At the a collision-limit estimate on ωB97M-V//PBE0-D3(BJ) level, the gas-phase reaction [CaBr2]2 → 2 CaBr2 (remark: not checked against measurements) shows a log10 of the upper-bound first-order rate constant (s⁻¹) in the high-pressure limit at 200 °C of -5.1, a log10 of the upper-bound first-order rate constant (s⁻¹) in the high-pressure limit at 300 °C of -1.2 and a log10 of the upper-bound first-order rate constant (s⁻¹) in the high-pressure limit at 400 °C of 1.6. According to a collision-limit estimate on CCSD(T)//PBE0-D3(BJ), the gas-phase reaction GeH3(OMe) → GeH2(OMe) + H (remark: not checked against measurements) has a log10 of the upper-bound first-order rate constant (s⁻¹) in the high-pressure limit at 200 °C of -21.8, a log10 of the upper-bound first-order rate constant (s⁻¹) in the high-pressure limit at 300 °C of -15.0 and a log10 of the upper-bound first-order rate constant (s⁻¹) in the high-pressure limit at 400 °C of -10.2. At the a collision-limit estimate on ωB97M(2)//PBE0-D3(BJ) level, the gas-phase reaction [GaCl2(OMe)]2 → 2 GaCl2(OMe) (remark: not checked against measurements) shows a log10 of the upper-bound first-order rate constant (s⁻¹) in the high-pressure limit at 200 °C of -4.5, a log10 of the upper-bound first-order rate constant (s⁻¹) in the high-pressure limit at 300 °C of -0.2 and a log10 of the upper-bound first-order rate constant (s⁻¹) in the high-pressure limit at 400 °C of 2.9. According to a collision-limit estimate on ωB97M-V//PBE0-D3(BJ), the gas-phase reaction HfCl3(NH2) → HfCl3 + NH2 (remark: not checked against measurements) has a log10 of the upper-bound first-order rate constant (s⁻¹) in the high-pressure limit at 200 °C of -32.0, a log10 of the upper-bound first-order rate constant (s⁻¹) in the high-pressure limit at 300 °C of -23.5 and a log10 of the upper-bound first-order rate constant (s⁻¹) in the high-pressure limit at 400 °C of -17.5. At the a collision-limit estimate on ωB97M-V//PBE0-D3(BJ) level, the gas-phase reaction Co(dmae)3 → Co(dmae)2 + dmae (dmae: 2-dimethylaminoethoxo) (remark: not checked against measurements; a ground state's spin is unsure) shows a log10 of the upper-bound first-order rate constant (s⁻¹) in the high-pressure limit at 200 °C of 3.6, a log10 of the upper-bound first-order rate constant (s⁻¹) in the high-pressure limit at 300 °C of 6.5 and a log10 of the upper-bound first-order rate constant (s⁻¹) in the high-pressure limit at 400 °C of 8.6. According to a collision-limit estimate on ωB97M-V//PBE0-D3(BJ), the gas-phase reaction Pb(NH2)2 → Pb(NH2) + NH2 (remark: not checked against measurements) has a log10 of the upper-bound first-order rate constant (s⁻¹) in the high-pressure limit at 200 °C of -10.6, a log10 of the upper-bound first-order rate constant (s⁻¹) in the high-pressure limit at 300 °C of -5.8 and a log10 of the upper-bound first-order rate constant (s⁻¹) in the high-pressure limit at 400 °C of -2.4. According to a collision-limit estimate on r2SCAN-D4//PBE0-D3(BJ), the gas-phase reaction AlMe2F → AlMe2 + F (remark: not checked against measurements) has a log10 of the upper-bound first-order rate constant (s⁻¹) in the high-pressure limit at 200 °C of -56.0, a log10 of the upper-bound first-order rate constant (s⁻¹) in the high-pressure limit at 300 °C of -43.3 and a log10 of the upper-bound first-order rate constant (s⁻¹) in the high-pressure limit at 400 °C of -34.4. At the a collision-limit estimate on PBE0-D3(BJ) level, the gas-phase reaction IrCl4 → IrCl3 + Cl (remark: not checked against measurements; a ground state's spin is unsure) shows a log10 of the upper-bound first-order rate constant (s⁻¹) in the high-pressure limit at 200 °C of -9.0, a log10 of the upper-bound first-order rate constant (s⁻¹) in the high-pressure limit at 300 °C of -4.5 and a log10 of the upper-bound first-order rate constant (s⁻¹) in the high-pressure limit at 400 °C of -1.3. At the a collision-limit estimate on CCSD(T)//PBE0-D3(BJ) level, the gas-phase reaction Sr(NEtMe)2 → Sr(NEtMe) + NEtMe (remark: not checked against measurements) shows a log10 of the upper-bound first-order rate constant (s⁻¹) in the high-pressure limit at 200 °C of -9.2, a log10 of the upper-bound first-order rate constant (s⁻¹) in the high-pressure limit at 300 °C of -4.1 and a log10 of the upper-bound first-order rate constant (s⁻¹) in the high-pressure limit at 400 °C of -0.5. At the a collision-limit estimate on PBE0-D3(BJ) level, the gas-phase reaction MoO2H2 → MoO2H + H (remark: not checked against measurements) shows a log10 of the upper-bound first-order rate constant (s⁻¹) in the high-pressure limit at 200 °C of -14.6, a log10 of the upper-bound first-order rate constant (s⁻¹) in the high-pressure limit at 300 °C of -9.0 and a log10 of the upper-bound first-order rate constant (s⁻¹) in the high-pressure limit at 400 °C of -5.2. According to a collision-limit estimate on PBE0-D3(BJ), the gas-phase reaction PEt3 → PEt2 + Et (remark: not checked against measurements) has a log10 of the upper-bound first-order rate constant (s⁻¹) in the high-pressure limit at 200 °C of -11.1, a log10 of the upper-bound first-order rate constant (s⁻¹) in the high-pressure limit at 300 °C of -5.7 and a log10 of the upper-bound first-order rate constant (s⁻¹) in the high-pressure limit at 400 °C of -1.9. At the a collision-limit estimate on PBE0-D3(BJ) level, the gas-phase reaction GaEt3(NCMe) → GaEt3 + MeCN (NCMe: acetonitrile) (remark: not checked against measurements; at the collision or kT/h limit) shows a log10 of the upper-bound first-order rate constant (s⁻¹) in the high-pressure limit at 300 °C of 13.1. According to a collision-limit estimate on CCSD(T)//PBE0-D3(BJ), the gas-phase reaction TaF4(hmds) → TaF4 + hmds (hmds: bis(trimethylsilyl)amido) (remark: not checked against measurements) has a log10 of the upper-bound first-order rate constant (s⁻¹) in the high-pressure limit at 200 °C of -28.2, a log10 of the upper-bound first-order rate constant (s⁻¹) in the high-pressure limit at 300 °C of -19.6 and a log10 of the upper-bound first-order rate constant (s⁻¹) in the high-pressure limit at 400 °C of -13.5. According to a collision-limit estimate on CCSD(T)//PBE0-D3(BJ), the gas-phase reaction TaPhF4 → TaF4 + Ph (remark: not checked against measurements) has a log10 of the upper-bound first-order rate constant (s⁻¹) in the high-pressure limit at 200 °C of -17.9, a log10 of the upper-bound first-order rate constant (s⁻¹) in the high-pressure limit at 300 °C of -11.3 and a log10 of the upper-bound first-order rate constant (s⁻¹) in the high-pressure limit at 400 °C of -6.7. At the a collision-limit estimate on PBE0-D3(BJ) level, the gas-phase reaction GaMe2(CF3) → GaMe(CF3) + Me (remark: not checked against measurements) shows a log10 of the upper-bound first-order rate constant (s⁻¹) in the high-pressure limit at 200 °C of -16.9, a log10 of the upper-bound first-order rate constant (s⁻¹) in the high-pressure limit at 300 °C of -10.9 and a log10 of the upper-bound first-order rate constant (s⁻¹) in the high-pressure limit at 400 °C of -6.6. According to a collision-limit estimate on PBE0-D3(BJ), the gas-phase reaction WF5(OtBu) → WF5 + OtBu (remark: not checked against measurements) has a log10 of the upper-bound first-order rate constant (s⁻¹) in the high-pressure limit at 200 °C of -22.5, a log10 of the upper-bound first-order rate constant (s⁻¹) in the high-pressure limit at 300 °C of -15.1 and a log10 of the upper-bound first-order rate constant (s⁻¹) in the high-pressure limit at 400 °C of -9.9.